CH3NC(CH3)NCH2 adsorbed on Sc/Si-terminated ScSi(010) (axes c < a < b) | rev-vdW-DF2 (remark: this method missed its lab check on binding energies; the program warned about an electronic state) | harmonic-oscillator adsorption free energy at 10 Pa, 200 °C -1.88 eV | harmonic-oscillator adsorption free energy at 10 Pa, 300 °C -1.59 eV | harmonic-oscillator adsorption free energy at 10 Pa, 400 °C -1.29 eV
Cu + Hf system (two neutral atoms in free space), lowest-energy state found, zero impact parameter, as a function of c.m. collision energy | scalar-relativistic MP2 (remark: not checked against measurements; lacks spin-orbit coupling, which matters here) | apsis of the collision at 3 eV 1.733 Å | apsis of the collision at 10 eV 1.519 Å | apsis of the collision at 30 eV 1.306 Å
bare Pt(111), reaction HfCl4 → HfCl3* + Cl* at a full inhibitor layer of bis(dimethylamino)dimethylsilane (bound by SiMe2(NMe2)2 → SiC6H17N2* + ½ H2; 1.2 per nm²), less one molecule per cell,, 1.67 nm² cell, gas at 10 Pa | transition-state theory on optB88-vdW//r²SCAN+rVV10 (remark: not checked against measurements; an unconfirmed saddle; the product can fall back, so it assumes a further step that takes 1 s; with estimated vibrations) | log10 of the site-normalized net reaction rate in s⁻¹ at 150 °C, with competing channels neglected -2.4 | log10 of the site-normalized net reaction rate in s⁻¹ at 250 °C, with competing channels neglected -1.8 | log10 of the site-normalized net reaction rate in s⁻¹ at 350 °C, with competing channels neglected -1.3
FePTa (Pnma, orthorhombic), relaxed using the r2SCAN functional, b the shortest axis and c the longest | PBEsol | vF (Fermi-surface average) 2.58 ×10⁵ m/s
hydrogenated amorphous silicon nitride (SiN:H) with 20% H (modelled as Si44N62H26), one H2 molecule, at one cell's lowest site, centred 2.17 Å from the nearest atom of the undisturbed glass, closest contact H to H 2.12 Å | r²SCAN on r²SCAN+rVV10 geometries (remark: not checked against measurements; the glass is a bond-switching model) | E_sol (vs. free gas, < 0 if bound) 0.04 eV
thermal ALD of MoSi2 on Si-terminated tetragonal MoSi2(112) from Mo(N(CH3)2)4, then Si2Cl6, then H2, doses: 10 Pa for 2 s then 100 Pa for 10 s then 100 Pa for 10 s, with 5 s purges | a mean-field microkinetic model on r²SCAN+rVV10//rev-vdW-DF2 (worse than guessing on published processes) (remark: this model missed its lab check; growth from the precursor alone may be false; the model has no sink for the precursor's carbon, so any that stays limits growth; no growth of MoSi2, with solid Si3N4 favoured; that may be false, as this functional puts deposition too far uphill) | net Mo gain per ALD cycle at a substrate temperature of 100 °C 0.00 atoms/nm² | net Si gain per ALD cycle at a substrate temperature of 100 °C 0.00 atoms/nm²
N_i in an amorphous-HfO2 stack bounded by W(110) electrodes, with 6.2 more O atoms per nm², d = 1.3 Å from the electrode's outermost plane, interface 1, 8.8×10¹³ cm^-2 | PBEsol (remark: one site in one model; includes a wider rearrangement of the stack; not checked against measurements) | ΔEf at the gate-electrode Fermi level, N2 molecules as reference -1.99 eV
the gas-phase dissociative electron attachment e⁻ + Hf(NCO)4 → Hf(NCO)3 + NCO⁻ | B2GP-PLYP-D3(BJ)//ωB97X-D3(BJ) (remark: not checked against measurements) | thermodynamic threshold (T = 0 K) 2.13 eV
ferroelectric LiTaO3 (R3c), interstitial Cl | r2SCAN (remark: the guest may have taken a host atom's site) | Bader charge of the Cl atom in charge state +3 1.01 e | Bader charge of the Cl atom in charge state +2 0.56 e | Bader charge of the Cl atom in charge state +1 0.18 e
the gas-phase dissociative electron attachment e⁻ + CoHF2 → CoF2 + H⁻ | r²SCAN-D4//ωB97X-D3(BJ) (remark: not checked against measurements) | thermodynamic threshold (T = 0 K) 1.06 eV
amorphous Al2O3 with 7.2 OH per 100 Å² of surface, reaction O-[C3H9Si]* + Ru(EtCp)2 → O-Ru(EtCp)* + [C3H9Si]EtCp (Ru(EtCp)2 = bis(ethylcyclopentadienyl)ruthenium) at a full inhibitor layer of (dimethylamino)trimethylsilane (bound by SiMe3(NMe2) + H* → SiC3H9* + C2H7N; 2.7 per nm²), less one molecule per cell,, 1.11 nm² supercell | r²SCAN+rVV10 (remark: one patch of a glass that a learned potential made; the slab has a lower form) | Si–C distance between the reacting atoms in the transition state 2.22 Å | Ru–O distance between the reacting atoms in the transition state 2.18 Å | Si–O distance between the reacting atoms in the transition state 1.80 Å | minimum reacting Ru-C separation at the transition state among 5 2.15 Å | transition-state Ru···C separation, maximum of 5 reacting pairs 2.96 Å
a-In–Ga–Zn–O with cation ratio In:Ga:Zn = 2:2:1, O atom (bonded to 3 Ga at 1.84 to 1.99 Å), pristine structure from quench run 5 | LAK on r²SCAN geometries (remark: such values missed their lab check; a learned potential made the glass) | ¹⁷O quadrupolar coupling constant C_Q 4.99 MHz